{"formula": "Sr5Fe4MoO15", "sg": "C2/m", "xc": "r2SCAN+U", "effective mass of electrons along the crystallographic b axis [m₀]": 0.64, "electron effective mass in a direction tilted 19 degrees from the a axis [m₀]": 0.66, "effective electron mass at 19° to the ab-plane normal [m₀]": 1.4}
{"formula": "Ho4O12Zr3", "sg": "P-1, #2", "xc": "r2SCAN", "effective mass of electrons at an angle of 12° to [011] [m₀]": 1.2, "effective mass of electrons at an angle of 17° to [01−1] [m₀]": 1.5, "electron effective mass in a direction tilted 17 degrees from the a axis [m₀]": 6.1}
{"formula": "BaS4Sn2Tl2", "sg": "C2/m, #12", "xc": "r2SCAN+rVV10", "m_n* at 25° to the bc-plane normal [m₀]": 0.11, "effective mass of electrons at an angle of 20° to [10−1] [m₀]": 3.1, "effective mass of electrons along the crystallographic b axis [m₀]": 3.1}
{"formula": "Sr4Tc3O10", "sg": "I4/mmm", "xc": "r2SCAN", "conduction-band effective mass parallel to the ab plane [m₀]": 1.4, "m_e* along c [m₀]": 3.4}
{"formula": "CaSe2", "sg": "I4/mcm", "xc": "r2SCAN", "conduction-band effective mass parallel to the ab plane [m₀]": 0.34, "m_e* along c [m₀]": 2.2}
{"formula": "BrIInRb", "sg": "P4/mmm, #123", "xc": "r2SCAN+rVV10", "conduction-band effective mass parallel to the ab plane [m₀]": 0.30, "m_e* along c [m₀]": 0.94}
{"formula": "K3O8Se2Tl", "sg": "P-3m1, #164", "xc": "r2SCAN", "conduction-band effective mass parallel to the ab plane [m₀]": 0.49, "m_e* along c [m₀]": 0.91}
{"formula": "K2Li2ThS4", "sg": "C2/m", "xc": "r2SCAN", "m_e* along c [m₀]": 0.73, "effective mass of electrons along the crystallographic b axis [m₀]": 0.76, "m_e* (⊥ bc) [m₀]": 39}
{"formula": "Cl6KMgNi", "sg": "C2, #5", "xc": "r2SCAN+U+rVV10", "effective mass of electrons along the crystallographic b axis [m₀]": 2.1}
{"formula": "Cl2H2U", "sg": "R-3m, #166", "xc": "r2SCAN+rVV10", "conduction-band effective mass parallel to the ab plane [m₀]": 3.2}
{"formula": "I6PaV", "sg": "P-31m, #162", "xc": "r2SCAN+U+rVV10", "conduction-band effective mass parallel to the ab plane [m₀]": 19, "m_e* along c [m₀]": 6.9}
{"formula": "CsCmS2", "sg": "R-3m", "xc": "r2SCAN+rVV10", "conduction-band effective mass parallel to the ab plane [m₀]": 0.49, "m_e* along c [m₀]": 0.62}
{"formula": "Cl8PbRb3Tl3", "sg": "R-3m, #166", "xc": "r2SCAN+rVV10", "conduction-band effective mass parallel to the ab plane [m₀]": 0.47, "m_e* along c [m₀]": 1.1}
{"formula": "NdTiO3", "sg": "Pnma", "xc": "r2SCAN+U", "m_e* along c [m₀]": 1.6, "effective mass of electrons along the crystallographic a axis [m₀]": 2.5, "effective mass of electrons along the crystallographic b axis [m₀]": 3.9}
{"formula": "Zr3SBr7", "sg": "P3m1", "xc": "r2SCAN+rVV10", "conduction-band effective mass parallel to the ab plane [m₀]": 6.7, "m_e* along c [m₀]": 5.8}
{"formula": "Ba2MoO6Y", "sg": "C2/m, #12", "xc": "r2SCAN+U", "effective mass of electrons along the crystallographic b axis [m₀]": 0.65, "effective mass of electrons along the crystallographic a axis [m₀]": 0.65}
{"formula": "AtFr4O5", "sg": "I4, #79", "xc": "r2SCAN+rVV10", "conduction-band effective mass parallel to the ab plane [m₀]": 4.6, "m_e* along c [m₀]": 28}
{"formula": "CuO12Ru2Sr6", "sg": "C2/m, #12", "xc": "r2SCAN", "effective mass of electrons along the crystallographic b axis [m₀]": 22, "effective mass of electrons at an angle of 24° to [101] [m₀]": 37}
{"formula": "Ag2F8MnPb", "sg": "P2/m, #10", "xc": "r2SCAN+U", "electron effective mass at 10° from the c axis [m₀]": 6.9, "effective mass of electrons along the crystallographic b axis [m₀]": 11, "m_n* at 10° to the bc-plane normal [m₀]": 19}
{"formula": "Ag3Cl6KNa2", "sg": "C2/m, #12", "xc": "r2SCAN+rVV10", "effective mass of electrons at an angle of 11° to [101] [m₀]": 0.37, "effective mass of electrons along the crystallographic b axis [m₀]": 0.38, "electron effective mass at 26° from the c axis [m₀]": 0.40}
{"formula": "Ba2InSe5Sm", "sg": "Cmc2_1, #36", "xc": "r2SCAN+rVV10", "effective mass of electrons along the crystallographic a axis [m₀]": 0.17, "m_e* along c [m₀]": 0.28, "effective mass of electrons along the crystallographic b axis [m₀]": 0.51}
{"formula": "olivine-type Ca2S4Sn", "xc": "r2SCAN+rVV10", "effective mass of electrons along the crystallographic b axis [m₀]": 0.67, "m_e* along c [m₀]": 0.88, "effective mass of electrons along the crystallographic a axis [m₀]": 6.2}
{"formula": "CsF6InMn", "sg": "Imma, #74", "xc": "r2SCAN+U", "effective mass of electrons along the crystallographic b axis [m₀]": 0.57, "effective mass of electrons along the crystallographic a axis [m₀]": 0.62, "m_e* along c [m₀]": 0.64}
{"formula": "cadmium chlorapatite (Cd5ClO12P3)", "xc": "r2SCAN", "conduction-band effective mass parallel to the ab plane [m₀]": 0.36, "m_e* along c [m₀]": 0.37}